Q: What does rev-vdW-DF2 give for the bond scission of adsorbed OBO that gives BO* and O* on rhodium (111)?
A: The O-B bond length in the transition state (breaking bond) is 1.92 angstrom, the imaginary frequency of the transition state (magnitude, rigid slab) is 410 cm^-1, the q_Bader(ads) at the TS is -0.74 e and the change in forward activation energy on including zero-point energy is -0.05 eV.